Computed values

Formula	Space group	Case	Method	Remark	Result	measured
Cd4HgSe2Te3	R3m	-	r2SCAN meta-GGA	-	lowest optical phonon at the zone centre (negative if imaginary) 17.69 cm⁻¹; mean lattice thermal conductivity at 300 K 1.652 W/(m K); lattice thermal conductivity across the c axis at 300 K 1.859 W/(m K); mean lattice thermal conductivity at 300 K with a single isotope of each element 1.665 W/(m K)	-
Zr3Nb3N4	R32	-	PET-OMAD-S (machine-learned potential)	without LO-TO splitting	top optical phonon 611 cm-1	-
PdNb2S4Se2	C2/m	under uniaxial strain of +1% in the [010] direction	HSE12s	-	density of states within about 0.2 eV of the Fermi level 0.129 states/eV per atom	-
GaB4As5	Cm	-	r2SCAN meta-GGA	-	density 5.307 g/cm³; mean distance to the nearest neighbour 2.108 Å; lattice constant a 11.61 Å; lattice constant b 3.491 Å; lattice constant c 8.610 Å; β of the conventional cell 119.1 °	-
IrAg5	Cmmm	-	r2SCAN meta-GGA	-	density 12.17 g/cm³; mean distance to the nearest neighbour 2.820 Å; lattice constant a 4.124 Å; lattice constant b 12.05 Å; lattice constant c 4.015 Å; mean distance from the Ir site to its 12 nearest neighbours 2.852 Å	-
Ti6Nb4CoPd	I4/mmm	+1.5% biaxial strain in the (110) plane	DFT-LDA	-	density of states within about 0.4 eV of the Fermi level 1.232 states/eV per atom; mean in-plane stress, positive in tension 1.841 GPa	-
Na4Pt2S2TeSe	Cm	-	r2SCAN meta-GGA	-	lowest optical phonon at the zone centre (negative if imaginary) 74.27 cm⁻¹	-
ZrAs2O6F2	P-3m1	-	SevenNet-0+D3(BJ) (machine-learned potential)	-	energy of formation -2.0 eV/atom	-
alpha-quartz GeO2	P3121	-3% biaxial strain in the (0001) plane	GGA-PBEsol	-	static permittivity 7	unstrained GeO2 (phase not stated): static permittivity 7.44 (in the basal plane, 298 K, infrared)
Ta2Ru	I4/mmm	-	PET-MAD-S 1.6 (machine-learned potential)	-	energy of formation -0.3 eV/atom	-
TiMo2Ga	P4/mmm	-	r2SCAN meta-GGA	-	volume 15 Å³/atom	-
NaCrTiS4	Cm	at a pressure of 2.5 GPa	GGA-PBEsol	without LO-TO splitting	top optical phonon 412 cm-1	-
Hf2ZrS5Se	Cm	-	r2SCAN+D3(BJ)	-	lattice constant a 13.47 Å; lattice constant b 3.664 Å; lattice constant c 8.687 Å; density 5.514 g/cm³; mean distance to the nearest neighbour 2.552 Å; β of the conventional cell 105.0 °	-
In5NSb4	I-4	-	SevenNet-0 (machine-learned potential)	-	elastic constant C44 15.13 GPa; Poisson's ratio (Hill average) 0.369; longitudinal speed of sound in a polycrystal 3.309 km/s; transverse speed of sound in a polycrystal 1.508 km/s; elastic Debye temperature 160.2 K	-
TaPt2	Immm	-	r2SCAN meta-GGA	-	density of states within about 0.2 eV of the Fermi level 0.498 states/eV per atom; mean Fermi velocity 6.328 10⁵ m/s	-
Rb2NbSeBr3Cl2	Fmm2	-	r2SCAN+D3(BJ)-ATM	-	volume 31 Å³/atom	-
ZnSiO3	Ibam	-	GW (G0W0@r2SCAN)	-	theoretical smallest direct gap 6.564 eV	-
CsNa2BiBr6	R3	under biaxial strain of +2.4% in the (0001) plane	HSE06 hybrid DFT	-	theoretical band gap 4.4 eV	-
KLu2FeO6	R-3	-	HISS	-	volume 14 Å³/atom	-
MnNiO2	Cmmm	-	HSE06 hybrid DFT	doubtful	energy of formation -1.6 eV/atom	-
HfN2O6F2	P-3m1	-	rVV10	doubtful: two programs disagree under rVV10; without LO-TO splitting	top optical phonon 1080 cm-1	-
ZrNiP	P-6m2	-	r2SCAN meta-GGA	-	density 6.797 g/cm³; mean distance to the nearest neighbour 2.381 Å; lattice constant a 3.739 Å; lattice constant c 3.649 Å; mean distance from the Zr site to its 12 nearest neighbours 2.827 Å	-
Co2GaGe	Fm-3m	-	HSEsol	-	volume 11 Å³/atom	-
Ba2CuAgGe6	Amm2	-	HSE06 hybrid DFT	-	theoretical band gap 0.0 eV	-